Relaxed structures from a DFT study of Al(CH3CH(CH2)CH3)Cp adsorbed on Al/Cu-terminated η2-CuAl(001) (axes b < c < a)

They can include metastable forms and reference structures, such as a clean host or a free molecule. Learned potentials proposed many of the starting structures, and made any amorphous part.

A slab (Al73C9Cu66H14), relaxed in rev-vdW-DF2 with the first 96 atoms held:
162
Lattice="12.7364 0 0 -3.9308 11.6078 0 0 0 30" pbc="T T F"
Al 2.988 1.012 6
Al 9.356 1.012 6
Cu 0.957 2.48 6.026
Cu 7.325 2.48 6.026
Al 1.677 4.881 6
Al 8.045 4.881 6
Cu -0.354 6.35 6.026
Cu 6.015 6.35 6.026
Al 0.367 8.75 6
Al 6.735 8.75 6
Cu -1.664 10.219 6.026
Cu 4.704 10.219 6.026
Al 0.236 0.08 6.053
Al 6.604 0.08 6.053
Al -1.074 3.949 6.053
Al 5.294 3.949 6.053
Al -2.385 7.819 6.053
Al 3.984 7.819 6.053
Cu 3.058 3.192 7.314
Cu 9.426 3.192 7.314
Cu 1.748 7.061 7.314
Cu 8.116 7.061 7.314
Cu 0.438 10.931 7.314
Cu 6.806 10.931 7.314
Cu 5.284 1.789 7.399
Cu 11.652 1.789 7.399
Cu 3.973 5.659 7.399
Cu 10.341 5.659 7.399
Cu 2.663 9.528 7.399
Cu 9.031 9.528 7.399
Al 0.909 2.464 8.638
Al 7.277 2.464 8.638
Al -0.401 6.334 8.638
Al 5.967 6.334 8.638
Al -1.711 10.203 8.638
Al 4.657 10.203 8.638
Al 3.487 1.181 8.86
Al 9.855 1.181 8.86
Al 2.177 5.05 8.86
Al 8.545 5.05 8.86
Al 0.866 8.919 8.86
Al 7.235 8.919 8.86
Al 4.754 3.767 9.083
Al 11.123 3.767 9.083
Al 3.444 7.636 9.083
Al 9.812 7.636 9.083
Al 2.134 11.505 9.083
Al 8.502 11.505 9.083
Cu 1.69 0.572 10.321
Cu 8.059 0.572 10.321
Cu 0.38 4.442 10.321
Cu 6.748 4.442 10.321
Cu -0.93 8.311 10.321
Cu 5.438 8.311 10.321
Cu 2.605 3.039 10.406
Cu 8.974 3.039 10.406
Cu 1.295 6.908 10.406
Cu 7.663 6.908 10.406
Cu -0.015 10.777 10.406
Cu 6.353 10.777 10.406
Al 3.986 1.35 11.72
Al 10.354 1.35 11.72
Al 0.37 2.282 11.668
Al 6.738 2.282 11.668
Cu 4.707 3.75 11.694
Cu 11.075 3.75 11.694
Al 2.676 5.219 11.72
Al 9.044 5.219 11.72
Al -0.941 6.151 11.668
Al 5.427 6.151 11.668
Cu 3.397 7.62 11.694
Cu 9.765 7.62 11.694
Al 1.366 9.088 11.72
Al 7.734 9.088 11.72
Al -2.251 10.02 11.668
Al 4.117 10.02 11.668
Cu 2.086 11.489 11.694
Cu 8.455 11.489 11.694
Cu 1.75 0.593 12.982
Cu 8.119 0.593 12.982
Cu 0.44 4.462 12.982
Cu 6.808 4.462 12.982
Cu -0.87 8.331 12.982
Cu 5.498 8.331 12.982
Cu 2.666 3.059 13.067
Cu 9.034 3.059 13.067
Cu 1.355 6.928 13.067
Cu 7.723 6.928 13.067
Cu 0.045 10.798 13.067
Cu 6.413 10.798 13.067
Al 4.659 3.734 14.305
Al 11.028 3.734 14.305
Al 3.349 7.604 14.305
Al 9.717 7.604 14.305
Al 2.039 11.473 14.305
Al 8.407 11.473 14.305
Al 0.85 2.437 14.537
Al -0.462 6.315 14.527
Al 4.597 10.175 14.547
Al 7.228 2.424 14.551
Al 5.955 6.365 14.612
Al -1.775 10.181 14.554
Al 2.127 5.026 14.732
Al 8.519 5.02 14.738
Al 9.798 1.148 14.774
Al 3.439 1.167 14.775
Al 0.802 8.895 14.778
Al 7.166 8.938 14.777
Cu 6.32 4.318 16.036
Cu 4.124 5.68 16.008
Cu 10.505 5.715 16.043
Cu 11.814 1.827 16.074
Cu 5.434 1.901 16.108
Cu -0.08 4.277 16.141
Cu 2.815 9.586 16.075
Cu 9.183 9.559 16.093
Cu 1.23 0.42 16.179
Cu 7.589 0.421 16.18
Cu 4.972 8.117 16.194
Cu -1.415 8.151 16.201
Al 10.364 3.498 17.126
Al 2.715 7.372 17.149
Al 7.726 11.221 17.147
Cu 2.034 5.016 17.216
Cu 8.387 4.973 17.226
Al 8.986 7.326 17.188
Al 1.383 11.276 17.154
Cu 9.688 1.127 17.288
Cu 3.361 1.172 17.287
Al 1.44 2.655 17.264
Al 0.051 6.485 17.268
Cu 7.057 8.803 17.289
Cu 0.718 8.878 17.291
Al 5.079 10.322 17.316
Al -1.272 10.371 17.321
Al 7.649 2.618 17.375
Al 4.209 3.635 17.533
Al 6.198 6.346 17.667
H -1.33 4.01 19.175
C 4.725 4.334 19.409
C 5.539 5.656 19.507
Al 8.456 4.78 19.566
H 3.679 4.46 19.761
H 4.917 6.479 19.898
H -1.692 6.339 19.977
H 0.007 5.841 20.209
C 5.449 3.372 20.256
C 11.313 4.185 20.279
H 5.132 2.336 20.398
C 6.714 5.346 20.453
C -1.031 5.641 20.522
H 0.601 3.416 20.593
H -0.682 2.179 20.707
H 9.655 2.837 20.662
C 9.861 3.924 20.696
C -0.43 3.226 20.938
C 6.51 3.946 20.892
H 6.926 6.088 21.237
H 7.144 3.429 21.617
H -1.108 5.885 21.595
H 9.725 4.225 21.754
H -0.449 3.345 22.033

A slab (Al73C9Cu66H14), relaxed in rev-vdW-DF2 with the first 96 atoms held:
162
Lattice="12.7364 0 0 -3.9308 11.6078 0 0 0 30" pbc="T T F"
Al 2.988 1.012 6
Al 9.356 1.012 6
Cu 0.957 2.48 6.026
Cu 7.325 2.48 6.026
Al 1.677 4.881 6
Al 8.045 4.881 6
Cu -0.354 6.35 6.026
Cu 6.015 6.35 6.026
Al 0.367 8.75 6
Al 6.735 8.75 6
Cu -1.664 10.219 6.026
Cu 4.704 10.219 6.026
Al 0.236 0.08 6.053
Al 6.604 0.08 6.053
Al -1.074 3.949 6.053
Al 5.294 3.949 6.053
Al -2.385 7.819 6.053
Al 3.984 7.819 6.053
Cu 3.058 3.192 7.314
Cu 9.426 3.192 7.314
Cu 1.748 7.061 7.314
Cu 8.116 7.061 7.314
Cu 0.438 10.931 7.314
Cu 6.806 10.931 7.314
Cu 5.284 1.789 7.399
Cu 11.652 1.789 7.399
Cu 3.973 5.659 7.399
Cu 10.341 5.659 7.399
Cu 2.663 9.528 7.399
Cu 9.031 9.528 7.399
Al 0.909 2.464 8.638
Al 7.277 2.464 8.638
Al -0.401 6.334 8.638
Al 5.967 6.334 8.638
Al -1.711 10.203 8.638
Al 4.657 10.203 8.638
Al 3.487 1.181 8.86
Al 9.855 1.181 8.86
Al 2.177 5.05 8.86
Al 8.545 5.05 8.86
Al 0.866 8.919 8.86
Al 7.235 8.919 8.86
Al 4.754 3.767 9.083
Al 11.123 3.767 9.083
Al 3.444 7.636 9.083
Al 9.812 7.636 9.083
Al 2.134 11.505 9.083
Al 8.502 11.505 9.083
Cu 1.69 0.572 10.321
Cu 8.059 0.572 10.321
Cu 0.38 4.442 10.321
Cu 6.748 4.442 10.321
Cu -0.93 8.311 10.321
Cu 5.438 8.311 10.321
Cu 2.605 3.039 10.406
Cu 8.974 3.039 10.406
Cu 1.295 6.908 10.406
Cu 7.663 6.908 10.406
Cu -0.015 10.777 10.406
Cu 6.353 10.777 10.406
Al 3.986 1.35 11.72
Al 10.354 1.35 11.72
Al 0.37 2.282 11.668
Al 6.738 2.282 11.668
Cu 4.707 3.75 11.694
Cu 11.075 3.75 11.694
Al 2.676 5.219 11.72
Al 9.044 5.219 11.72
Al -0.941 6.151 11.668
Al 5.427 6.151 11.668
Cu 3.397 7.62 11.694
Cu 9.765 7.62 11.694
Al 1.366 9.088 11.72
Al 7.734 9.088 11.72
Al -2.251 10.02 11.668
Al 4.117 10.02 11.668
Cu 2.086 11.489 11.694
Cu 8.455 11.489 11.694
Cu 1.75 0.593 12.982
Cu 8.119 0.593 12.982
Cu 0.44 4.462 12.982
Cu 6.808 4.462 12.982
Cu -0.87 8.331 12.982
Cu 5.498 8.331 12.982
Cu 2.666 3.059 13.067
Cu 9.034 3.059 13.067
Cu 1.355 6.928 13.067
Cu 7.723 6.928 13.067
Cu 0.045 10.798 13.067
Cu 6.413 10.798 13.067
Al 4.659 3.734 14.305
Al 11.028 3.734 14.305
Al 3.349 7.604 14.305
Al 9.717 7.604 14.305
Al 2.039 11.473 14.305
Al 8.407 11.473 14.305
Al 0.849 2.446 14.539
Al -1.769 10.18 14.547
Al 4.602 10.16 14.541
Al 7.231 2.473 14.568
Al -0.458 6.31 14.553
Al 5.914 6.301 14.552
Al 9.797 1.145 14.79
Al 3.426 1.162 14.778
Al 2.107 5.026 14.782
Al 8.482 5.056 14.759
Al 0.805 8.9 14.779
Al 7.167 8.893 14.778
Cu 7.596 0.434 16.103
Cu 5.448 1.838 16.084
Cu 11.802 1.841 16.056
Cu 4.123 5.706 16.076
Cu 10.491 5.706 16.078
Cu 2.824 9.58 16.091
Cu 9.183 9.571 16.077
Cu 1.218 0.41 16.165
Cu -0.107 4.274 16.193
Cu 6.28 4.25 16.196
Cu -1.404 8.145 16.175
Cu 4.968 8.135 16.166
Al 3.963 3.498 17.124
Al 9.031 7.363 17.147
Al 1.353 11.236 17.115
Al 7.723 11.238 17.123
Al 10.315 3.487 17.156
Al 2.671 7.367 17.153
Cu 3.322 1.118 17.295
Cu 9.675 1.129 17.318
Al 1.327 2.601 17.308
Cu 2.005 4.994 17.298
Cu 8.376 4.971 17.259
Al 0.008 6.471 17.335
Al 6.386 6.454 17.323
Cu 0.701 8.859 17.294
Cu 7.059 8.861 17.291
Al -1.3 10.338 17.326
Al 5.041 10.327 17.339
Al 7.64 2.558 17.538
H 8.687 11.53 19.245
H 6.011 3.028 19.338
Al 9.709 0.69 19.601
C 6.859 2.469 19.74
H 6.038 0.383 19.822
C 6.807 1.096 20.118
H -0.501 2.208 20.144
H 8.276 4.104 20.336
C 12.511 0.045 20.355
H 1.195 1.709 20.372
C 7.978 3.06 20.407
H 6.921 10.279 20.632
C 0.157 1.492 20.668
H 9.325 9.631 20.691
H -2.133 10.877 20.659
C 7.123 11.362 20.739
C 7.907 0.817 20.943
C -3.168 10.666 20.979
C 8.645 2.062 21.124
H 4.136 11.5 21.499
H 0.067 1.687 21.751
H 9.482 2.213 21.805
H 6.973 11.598 21.81
H -3.203 10.73 22.079

A slab (Al73C9Cu66H14), relaxed in rev-vdW-DF2 with the first 96 atoms held:
162
Lattice="12.7364 0 0 -3.9308 11.6078 0 0 0 30" pbc="T T F"
Al 2.988 1.012 6
Al 9.356 1.012 6
Cu 0.957 2.48 6.026
Cu 7.325 2.48 6.026
Al 1.677 4.881 6
Al 8.045 4.881 6
Cu -0.354 6.35 6.026
Cu 6.015 6.35 6.026
Al 0.367 8.75 6
Al 6.735 8.75 6
Cu -1.664 10.219 6.026
Cu 4.704 10.219 6.026
Al 0.236 0.08 6.053
Al 6.604 0.08 6.053
Al -1.074 3.949 6.053
Al 5.294 3.949 6.053
Al -2.385 7.819 6.053
Al 3.984 7.819 6.053
Cu 3.058 3.192 7.314
Cu 9.426 3.192 7.314
Cu 1.748 7.061 7.314
Cu 8.116 7.061 7.314
Cu 0.438 10.931 7.314
Cu 6.806 10.931 7.314
Cu 5.284 1.789 7.399
Cu 11.652 1.789 7.399
Cu 3.973 5.659 7.399
Cu 10.341 5.659 7.399
Cu 2.663 9.528 7.399
Cu 9.031 9.528 7.399
Al 0.909 2.464 8.638
Al 7.277 2.464 8.638
Al -0.401 6.334 8.638
Al 5.967 6.334 8.638
Al -1.711 10.203 8.638
Al 4.657 10.203 8.638
Al 3.487 1.181 8.86
Al 9.855 1.181 8.86
Al 2.177 5.05 8.86
Al 8.545 5.05 8.86
Al 0.866 8.919 8.86
Al 7.235 8.919 8.86
Al 4.754 3.767 9.083
Al 11.123 3.767 9.083
Al 3.444 7.636 9.083
Al 9.812 7.636 9.083
Al 2.134 11.505 9.083
Al 8.502 11.505 9.083
Cu 1.69 0.572 10.321
Cu 8.059 0.572 10.321
Cu 0.38 4.442 10.321
Cu 6.748 4.442 10.321
Cu -0.93 8.311 10.321
Cu 5.438 8.311 10.321
Cu 2.605 3.039 10.406
Cu 8.974 3.039 10.406
Cu 1.295 6.908 10.406
Cu 7.663 6.908 10.406
Cu -0.015 10.777 10.406
Cu 6.353 10.777 10.406
Al 3.986 1.35 11.72
Al 10.354 1.35 11.72
Al 0.37 2.282 11.668
Al 6.738 2.282 11.668
Cu 4.707 3.75 11.694
Cu 11.075 3.75 11.694
Al 2.676 5.219 11.72
Al 9.044 5.219 11.72
Al -0.941 6.151 11.668
Al 5.427 6.151 11.668
Cu 3.397 7.62 11.694
Cu 9.765 7.62 11.694
Al 1.366 9.088 11.72
Al 7.734 9.088 11.72
Al -2.251 10.02 11.668
Al 4.117 10.02 11.668
Cu 2.086 11.489 11.694
Cu 8.455 11.489 11.694
Cu 1.75 0.593 12.982
Cu 8.119 0.593 12.982
Cu 0.44 4.462 12.982
Cu 6.808 4.462 12.982
Cu -0.87 8.331 12.982
Cu 5.498 8.331 12.982
Cu 2.666 3.059 13.067
Cu 9.034 3.059 13.067
Cu 1.355 6.928 13.067
Cu 7.723 6.928 13.067
Cu 0.045 10.798 13.067
Cu 6.413 10.798 13.067
Al 4.659 3.734 14.305
Al 11.028 3.734 14.305
Al 3.349 7.604 14.305
Al 9.717 7.604 14.305
Al 2.039 11.473 14.305
Al 8.407 11.473 14.305
Al 7.208 2.443 14.538
Al 0.839 2.464 14.529
Al 5.913 6.31 14.548
Al 4.589 10.181 14.546
Al -0.448 6.321 14.555
Al -1.748 10.164 14.552
Al 3.432 1.161 14.782
Al 9.796 1.165 14.774
Al 2.115 5.025 14.779
Al 8.481 5.026 14.782
Al 0.828 8.895 14.753
Al 7.178 8.9 14.77
Cu 1.236 0.419 16.069
Cu 5.442 1.813 16.08
Cu 11.818 1.846 16.092
Cu 4.127 5.715 16.078
Cu 10.497 5.711 16.078
Cu 2.809 9.628 16.114
Cu 9.193 9.584 16.081
Cu 7.59 0.42 16.157
Cu -0.086 4.295 16.172
Cu 6.275 4.278 16.179
Cu -1.397 8.15 16.17
Cu 4.971 8.152 16.157
Al 2.674 7.394 17.134
Al 4 3.503 17.165
Al 10.367 3.512 17.165
Al 9.054 7.377 17.158
Cu 0.71 8.899 17.238
Al 7.753 11.248 17.153
Cu 3.323 1.133 17.294
Cu 9.701 1.128 17.285
Al 1.332 2.608 17.305
Al 7.708 2.607 17.295
Cu 2.025 5 17.292
Cu 8.387 4.998 17.3
Al 0.031 6.494 17.329
Al 6.388 6.479 17.324
Cu 7.081 8.861 17.282
Al -1.288 10.341 17.349
Al 5.1 10.347 17.294
Al 1.451 11.311 17.471
H 8.568 11.558 19.234
H 3.094 11.293 19.346
Al 2.746 0.617 19.522
C 2.099 11.507 19.745
H 6.114 2.123 20.026
H 1.253 9.459 20.103
C 5.62 1.174 20.234
H -2.775 9.739 20.212
C 1.196 10.533 20.268
C 8.737 11.55 20.345
H 0.77 1.939 20.474
H 8.231 9.43 20.477
C 1.103 0.895 20.627
H 11.092 1.422 20.646
C 9.06 10.108 20.732
H 6.596 11.343 20.74
C 11.362 0.411 20.988
C 4.454 1.009 20.993
C 0.206 11.196 21.008
H 3.965 1.779 21.591
H -0.554 10.716 21.626
H 1.372 0.822 21.7
H 9.239 10.036 21.818
H 11.467 0.439 22.085

A slab (Al73C9Cu66H14), relaxed in rev-vdW-DF2 with the first 96 atoms held:
162
Lattice="12.7364 0 0 -3.9308 11.6078 0 0 0 30" pbc="T T F"
Al 2.988 1.012 6
Al 9.356 1.012 6
Cu 0.957 2.48 6.026
Cu 7.325 2.48 6.026
Al 1.677 4.881 6
Al 8.045 4.881 6
Cu -0.354 6.35 6.026
Cu 6.015 6.35 6.026
Al 0.367 8.75 6
Al 6.735 8.75 6
Cu -1.664 10.219 6.026
Cu 4.704 10.219 6.026
Al 0.236 0.08 6.053
Al 6.604 0.08 6.053
Al -1.074 3.949 6.053
Al 5.294 3.949 6.053
Al -2.385 7.819 6.053
Al 3.984 7.819 6.053
Cu 3.058 3.192 7.314
Cu 9.426 3.192 7.314
Cu 1.748 7.061 7.314
Cu 8.116 7.061 7.314
Cu 0.438 10.931 7.314
Cu 6.806 10.931 7.314
Cu 5.284 1.789 7.399
Cu 11.652 1.789 7.399
Cu 3.973 5.659 7.399
Cu 10.341 5.659 7.399
Cu 2.663 9.528 7.399
Cu 9.031 9.528 7.399
Al 0.909 2.464 8.638
Al 7.277 2.464 8.638
Al -0.401 6.334 8.638
Al 5.967 6.334 8.638
Al -1.711 10.203 8.638
Al 4.657 10.203 8.638
Al 3.487 1.181 8.86
Al 9.855 1.181 8.86
Al 2.177 5.05 8.86
Al 8.545 5.05 8.86
Al 0.866 8.919 8.86
Al 7.235 8.919 8.86
Al 4.754 3.767 9.083
Al 11.123 3.767 9.083
Al 3.444 7.636 9.083
Al 9.812 7.636 9.083
Al 2.134 11.505 9.083
Al 8.502 11.505 9.083
Cu 1.69 0.572 10.321
Cu 8.059 0.572 10.321
Cu 0.38 4.442 10.321
Cu 6.748 4.442 10.321
Cu -0.93 8.311 10.321
Cu 5.438 8.311 10.321
Cu 2.605 3.039 10.406
Cu 8.974 3.039 10.406
Cu 1.295 6.908 10.406
Cu 7.663 6.908 10.406
Cu -0.015 10.777 10.406
Cu 6.353 10.777 10.406
Al 3.986 1.35 11.72
Al 10.354 1.35 11.72
Al 0.37 2.282 11.668
Al 6.738 2.282 11.668
Cu 4.707 3.75 11.694
Cu 11.075 3.75 11.694
Al 2.676 5.219 11.72
Al 9.044 5.219 11.72
Al -0.941 6.151 11.668
Al 5.427 6.151 11.668
Cu 3.397 7.62 11.694
Cu 9.765 7.62 11.694
Al 1.366 9.088 11.72
Al 7.734 9.088 11.72
Al -2.251 10.02 11.668
Al 4.117 10.02 11.668
Cu 2.086 11.489 11.694
Cu 8.455 11.489 11.694
Cu 1.75 0.593 12.982
Cu 8.119 0.593 12.982
Cu 0.44 4.462 12.982
Cu 6.808 4.462 12.982
Cu -0.87 8.331 12.982
Cu 5.498 8.331 12.982
Cu 2.666 3.059 13.067
Cu 9.034 3.059 13.067
Cu 1.355 6.928 13.067
Cu 7.723 6.928 13.067
Cu 0.045 10.798 13.067
Cu 6.413 10.798 13.067
Al 4.659 3.734 14.305
Al 11.028 3.734 14.305
Al 3.349 7.604 14.305
Al 9.717 7.604 14.305
Al 2.039 11.473 14.305
Al 8.407 11.473 14.305
Al 0.84 2.443 14.538
Al 7.207 2.464 14.528
Al -0.455 6.309 14.548
Al -1.779 10.181 14.546
Al 4.619 10.163 14.55
Al 5.92 6.321 14.555
Al 3.428 1.165 14.775
Al 9.8 1.16 14.783
Al 2.113 5.025 14.782
Al 8.484 5.025 14.779
Al 0.81 8.9 14.77
Al 7.196 8.896 14.753
Cu 7.604 0.418 16.069
Cu 5.45 1.845 16.093
Cu 11.81 1.812 16.08
Cu 4.129 5.711 16.078
Cu 10.495 5.714 16.078
Cu 2.825 9.584 16.081
Cu 9.177 9.628 16.114
Cu 1.222 0.419 16.157
Cu -0.093 4.278 16.179
Cu 6.282 4.295 16.172
Cu 4.972 8.149 16.17
Cu -1.397 8.152 16.157
Al 9.043 7.394 17.134
Al 3.999 3.512 17.165
Al 10.368 3.503 17.165
Al 2.686 7.377 17.158
Cu 7.079 8.898 17.238
Al 1.385 11.247 17.153
Cu 3.334 1.128 17.285
Cu 9.692 1.132 17.296
Al 1.341 2.607 17.294
Al 7.7 2.608 17.305
Cu 2.019 4.997 17.3
Cu 8.394 5 17.293
Al 0.02 6.479 17.324
Al 6.4 6.493 17.329
Cu 0.713 8.861 17.281
Al -1.268 10.346 17.294
Al 5.084 10.342 17.343
Al 7.82 11.31 17.471
H 2.216 11.524 19.235
H -3.273 11.282 19.344
Al 9.122 0.621 19.524
C 8.469 11.501 19.745
H -0.244 2.116 20.024
H 7.617 9.456 20.105
C 11.996 1.169 20.233
H 3.639 9.726 20.209
C 7.564 10.53 20.27
C 2.386 11.518 20.346
H 7.125 1.92 20.47
H 1.914 9.389 20.473
C 7.474 0.881 20.627
H 4.718 1.363 20.65
C 2.732 10.08 20.73
H 0.25 11.275 20.743
C 5.005 0.356 20.991
C 10.83 1.009 20.994
C 6.577 11.197 21.012
H 10.345 1.781 21.593
H 5.817 10.72 21.63
H 7.742 0.816 21.701
H 2.912 10.007 21.816
H 5.11 0.385 22.088
